Computed values

SiBr4 adsorbed on Si-terminated Mo3Si(110) precovered with 11.8 Si per nm², 1.35 nm² cell; rev-vdW-DF2 (remark: this method missed its lab check on clean surfaces); E_ads (negative if bound): -0.58 eV